Formula, Case, Method, Remark, Result
a-Al2O3 with an OH site density of 7.2 sites/nm², "reaction CoCp(CO)2 → Co(C5H5)(CO)* + CO (CoCp(CO)2 = dicarbonyl(cyclopentadienyl)cobalt), 1.11 nm² periodic slab model", HSE06-D3(BJ)//r2SCAN+rVV10, r2SCAN+rVV10 missed its lab check on barriers; includes a surface proton's move; its electronic state is in doubt; one patch of a glass that a learned potential made; the slab has a lower form, activation energy Ea referenced to the adsorbed state 1.39 eV
H-terminated Si(110) (one H per surface Si atom), "etch step (*Si)(*SiH)2SiH + HF(g) + NH3(g) → (*Si)(*SiH)2SiF + H2(g) + NH3(g) (HF replacing H, with NH3 as the proton's relay), lateral cell size: 1.25 nm²", HSE06-D3(BJ)//r2SCAN+rVV10 with a CCSD(T) cluster correction, r2SCAN+rVV10 missed its lab check on barriers, forward barrier from the adsorbed state 1.14 eV; energy of the transition state with respect to the infinitely separated reactants 0.40 eV; ΔE‡_rev (adsorbed products → TS) 1.52 eV
clean (101) face of anatase-phase TiO2, "etch step CH2F2(g) → CH2F (on 1 O and 1 Ti) + F (on 1 Ti) (CH2F2 breaking its C-F bond), lateral cell size: 1.16 nm²", rev-vdW-DF2//r2SCAN+rVV10, not checked against measurements, forward barrier from the adsorbed state 1.24 eV; energy of the transition state with respect to the infinitely separated reactants 0.78 eV; backward barrier 1.96 eV; overall activation barrier ΔE‡ (largest uphill difference between any state and a subsequent one) 1.24 eV
clean (10-10) surface of AlN, "reaction GaCl3(g) → GaCl2* + Cl* (dissociative adsorption; GaCl2 goes to the N atom and Cl to the Al atom) at two bonded surface atoms (bare Al and bare N), 1.23 nm² simulation cell", rev-vdW-DF2//r2SCAN+rVV10, r2SCAN+rVV10 missed its lab check on barriers; a higher saddle may lie on the way; the saddle covers only a later part of the step; the saddle may be that of another motion, Ea (relative to the adsorbed state) 0.14 eV; ETS − E(separated reactants) -3.50 eV; reverse activation barrier Ea(rev) 0.25 eV
β-Si3N4(0001) substrate with reactive-site densities of 6.0 NH2/nm² and 6.0 NH/nm², "reaction N-SiH(NMe2)2* + N2H4 → N-SiH(NMe2)(NHNH2)* + HNMe2 (co-reactant's ligand exchange; following N-H* + SiH(NMe2)3 → N-SiH(NMe2)2* + HNMe2; the grafted Si is bonded to one NH of the surface), 1.50 nm² simulation cell", ωB97M-V//r2SCAN+rVV10, r2SCAN+rVV10 missed its lab check on barriers; a higher saddle may lie on the way, "Ea (relative to the adsorbed state) 1.76 eV; ETS − E(separated reactants) 1.27 eV; ΔE‡_rev (adsorbed products) 1.49 eV; Ea,overall incl. desorption (largest energy increase from any state to a later one) 1.76 eV"
clean ruthenium (0001) surface, "reaction benzotriazole → C6H4N3* + H* (by N-H scission), 1.01 nm² periodic slab model", rev-vdW-DF2//r2SCAN+rVV10, r2SCAN+rVV10 missed its lab check on barriers, activation energy Ea referenced to the adsorbed state 0.71 eV; energy of the transition state with respect to the separated reactants -2.02 eV
bare Mo(110), "reaction Ru(dmbd)(CO)3 → Ru(CO)3* + dmbd* (Ru(dmbd)(CO)3 = tricarbonyl(2,3-dimethylbutadiene)ruthenium), 1.12 nm² cell", r2SCAN+rVV10, "this method missed its lab check on barriers; from a constrained structure, not a true saddle", activation energy Ea referenced to the adsorbed state 0.97 eV; energy of the transition state with respect to the separated reactants -4.63 eV
otherwise H-covered Si(001)-2×1, "reaction SiCl3* + H* → SiCl2* + HCl(g) (elimination from an adsorbed fragment; the group's Cl leaves with the other site's H, and its Si atom bonds to that site) at the two atoms of one dimer (Ge-SiCl3 and Ge-H), 2.36 nm² cell", r2SCAN+rVV10, not checked against measurements, energy barrier 2.89 eV; ΔE‡_rev (adsorbed products) 0.99 eV
4H-SiC(0001):H (1 H per top Si), "etch step (*C)3SiH + HCl(g) → (*C)3SiCl + H2(g) (HCl replacing H), lateral cell size: 0.98 nm²", HSE06-D3(BJ)//r2SCAN+rVV10 with a ωB97M-V cluster correction, r2SCAN+rVV10 missed its lab check on barriers; on the hexagonally stacked one of this polytype's two terraces, "forward barrier from the adsorbed state 1.86 eV; energy of the transition state with respect to the infinitely separated reactants 1.72 eV; ΔE‡_rev (adsorbed products → TS) 2.75 eV; effective activation energy Ea,eff (largest rise from any state to any subsequent state, desorption included) 1.86 eV"
adsorbate-free Au(111), "reaction SiMe3(NMe2) → SiMe3* + NMe2* (dissociative adsorption), 1.16 nm² simulation cell", rev-vdW-DF2//r2SCAN+rVV10, r2SCAN+rVV10 missed its lab check on barriers, "Ea (relative to the adsorbed state) 1.88 eV; ETS − E(separated reactants) 1.13 eV; Ea,overall (largest energy increase from any state to a later one) 1.88 eV"
pristine TiN(100), "reaction WOCl4 → WOCl3* + Cl*, 1.16 nm² periodic slab model", optB88-vdW//r2SCAN+rVV10, r2SCAN+rVV10 missed its lab check on barriers, activation energy Ea referenced to the adsorbed state 0.69 eV; energy of the transition state with respect to the separated reactants -3.93 eV
clean Ge(001) 2×1, "reaction P (second layer) + Ge (top layer) → P (top layer) + Ge (second layer) (direct exchange between the top two layers; the two bonded atoms swap places directly, with no adatom or vacancy to help), 2.56 nm² simulation cell", HSE06-D3(BJ)//r2SCAN+rVV10, not checked against measurements; its electronic state is in doubt, "activation energy referenced to an intermediate 1.75 eV; reverse activation barrier Ea(rev) 1.85 eV; Ea,overall (largest energy increase from any state to a later one) 1.75 eV"
"Pt(111), with a quarter layer of O in fcc hollows (2×2)", "reaction RuCp2 → C10H9Ru* + H* (dissociative adsorption), 1.07 nm² cell", rev-vdW-DF2//r2SCAN+rVV10, r2SCAN+rVV10 missed its lab check on barriers; a higher saddle may lie on the way; its electronic state is in doubt; the saddle covers only a later part of the step, "barrier height with respect to the start of the path 0.01 eV; ETS − E(separated reactants) -0.77 eV; reverse activation barrier Ea(rev) 0.10 eV; Ea,overall (largest energy increase from any state to a later one) 0.01 eV"
amorphous SiO2 slab carrying 4.1 F atoms per nm² of surface, "etch step (*O)2SiF2 + HF(g) + NH3(g) → (*O)SiF3 + *OH + NH3(g) (HF breaking the Si-O back bond, with NH3 as the proton's relay), Si site, starting coordination 2 F (1.56, 1.58 Å) + 2 O (1.60, 1.61 Å), rupture of the 1.61 Å bond, lateral cell area 1.45 nm²", HSE06-D3(BJ)//r2SCAN+rVV10 with a CCSD(T) cluster correction, "r2SCAN+rVV10 missed its lab check on barriers; a barrierless path may exist; a higher saddle may lie on the way; a lower adsorbed state, with the proton already passed, may exist; one patch of a glass that a learned potential made; one site of one small amorphous model; the saddle covers only a later part of the step; the surface is metastable, as it has a lower form", "forward barrier from the adsorbed state 0.25 eV; effective activation energy Ea,eff (largest rise from any state to any subsequent state, desorption included) 0.76 eV"
clean copper (111) surface, "reaction C2H3O2* + H2O → AcOH + OH* at a full inhibitor layer of acetic acid (bound by AcOH → C2H3O2* + ½ H2; 6.7 per nm²), 1.48 nm² periodic slab model", RPBE//r2SCAN+rVV10, r2SCAN+rVV10 missed its lab check on layers' densities and losses; includes a rearrangement of the surface; other bonds change too, activation energy Ea referenced to the adsorbed state 0.41 eV
glassy Al2SiO5, "reaction Si-O + HF → Si-F + H-O of one molecule with one Si-O bond, attack at Si with 4 O nearest neighbors, breaking a typical 1.7 Å bond to O, which has 2 Si and 1 Al neighbors and bond angles of 92° and 139° with that bond", PBE0-D3(BJ) on r2SCAN+rVV10 geometries, "barely checked against measurements; a learned potential made the glass; other bonds change too; probably about 0.2 eV too low, to judge by coupled cluster on molecules; the search is unsure in glasses with a metal; includes the molecule's move from another atom, where it may react more easily", barrier to reaction from the molecule's energetically most favourable state beside the bond 1.38 eV
a-Ta2O5 with an OH site density of 4.7 sites/nm², "reaction O-H* + HfCl4 → O-HfCl3* + HCl, 1.27 nm² periodic slab model", r2SCAN+rVV10, this method missed its lab check on barriers; a lower path may exist; one patch of a glass that a learned potential made; the slab has a lower form, activation energy Ea referenced to the adsorbed state 0.83 eV; energy of the transition state with respect to the separated reactants -1.38 eV
bare C54-TiSi2(001), "etch step HF(g) → F (on 1 Ti) + H (on 1 Si) (HF breaking its H-F bond), in-plane supercell area: 1.57 nm2", RPBE//r2SCAN+rVV10, "not checked against measurements; a barrierless path may exist; the surface is metastable, as it has a lower form", "activation energy Ea, referenced to the adsorbed state 0.05 eV; ETS − E_separated reactants -0.27 eV; barrier height for the reverse reaction 1.43 eV"
hydroxylated monoclinic ZrO2(-111) facet bearing 4.5 bridging OH groups per square nanometer, "reaction O-H* + MoCp2H2 → O-MoH2(C5H5)* + CpH (MoCp2H2 = bis(cyclopentadienyl)dihydridomolybdenum), 1.33 nm² periodic slab model", optB88-vdW//r2SCAN+rVV10, r2SCAN+rVV10 missed its lab check on barriers; includes a rearrangement of the surface, activation energy Ea referenced to the adsorbed state 1.51 eV
amorphous HfO2 with 6.7 OH per nm², "reaction C4H9S* + H2 → BuSH + H* at a full inhibitor layer of butanethiol (bound by BuSH + OH* → C4H9S* + H2O; 3.3 per nm²), 1.19 nm² cell", ωB97M-V//r2SCAN+rVV10, r2SCAN+rVV10 missed its lab check on layers' densities and losses; one patch of a glass that a learned potential made, activation energy Ea referenced to the adsorbed state 1.91 eV; energy of the transition state with respect to the separated reactants 1.86 eV; energy of the adsorbed products relative to the separated reactants 1.68 eV; reaction energy between isolated reactants and isolated products 2.24 eV; gaseous product desorption energy 0.57 eV
clean Ge(001) 2×1, "reaction SiHCl3(g) → SiCl3* + H* (dissociative adsorption) at the two atoms of one dimer (bare Ge and bare Ge), 2.56 nm² simulation cell", rev-vdW-DF2//r2SCAN+rVV10, r2SCAN+rVV10 missed its lab check on barriers, "Ea (relative to the adsorbed state) 0.59 eV; ETS − E(separated reactants) 0.18 eV; reverse activation barrier Ea(rev) 1.60 eV; Ea,overall (largest energy increase from any state to a later one) 0.59 eV"
Cu2O(100) with 5.6×10¹⁴ cm⁻² bridging OH (copper native oxide model), "reaction Ru(EtCp)(NC4H4) → Ru(NC4H4)* + EtCp* (Ru(EtCp)(NC4H4) = (ethylcyclopentadienyl)(pyrrolyl)ruthenium), 1.43 nm² periodic slab model", optB88-vdW//r2SCAN+rVV10, r2SCAN+rVV10 missed its lab check on barriers, activation energy Ea referenced to the adsorbed state 3.44 eV; energy of the transition state with respect to the separated reactants 2.22 eV
amorphous SrTiO3, "reaction Ti-O + H2O → Ti-OH + H-O of one molecule with one Ti-O bond, at one 1.83 Å bond picked as typical, with the attacked Ti bonded to 5 O, and the leaving O to 2 Ti and 2 Sr at angles of 90°, 94° and 129° to the bond", PBE0-D3(BJ) on r2SCAN+rVV10 geometries, "barely checked against measurements; a learned potential made the glass; other bonds change too; probably about 0.2 eV too low, to judge by coupled cluster on molecules; the search is unsure in glasses with a metal; includes the molecule's move from another atom, where it may react more easily; the attacked bond doesn't fully break", barrier to reaction from the molecule's energetically most favourable state beside the bond 1.06 eV
"native cobalt oxide, modelled as wurtzite CoO(0001) with 5.7 bridging OH/nm²", "reaction [C6H5N]H* + MoCl5 → [C6H5N]MoCl4* + HCl at a full inhibitor layer of aniline (bound by aniline + OH* → C6H6N* + H2O; 3.6 per nm²), 1.40 nm² periodic slab model", optB88-vdW//r2SCAN+rVV10, "not checked against measurements; from a constrained structure, not a true saddle; its electronic state is in doubt; the adsorbed precursor is ionized, so this holds only at about one per cell; this method nearly closes the oxide's gap", activation energy Ea referenced to the adsorbed state 0.70 eV